When a neutral tellurium monovacancy (V_Te) (site 2 of 2) in La8Ge3AsTe4 (R-3m, #166) (32-atom simulation cell) is calculated with LDA, the density of electronic states g(E) within roughly 0.4 eV on either side of the Fermi level is 0.396 states/eV per atom.
When an oxygen atom occupying a nitrogen lattice site (O_N) (site 5 of 7) in Hf3Zr3NbN7 (Cm, #8) (substituted fraction x = 1/21) is calculated with HSE06, the density of electronic states g(E) within roughly 0.4 eV on either side of the Fermi level is 0.278 states/eV per atom.
When an indium atom occupying an iron lattice site (In_Fe) in FeSi (Pm-3m, #221) (substituted fraction x = 1/16) is calculated with LDA, the density of electronic states g(E) within roughly 0.4 eV on either side of the Fermi level is 0.675 states/eV per atom.
We ran HSE06 on a neutral gold monovacancy (V_Au) in Na3AuIn2 (Fd-3m, #227) (24-atom simulation cell) and found that its density of electronic states g(E) within roughly 0.4 eV on either side of the Fermi level is 0.286 states/eV per atom.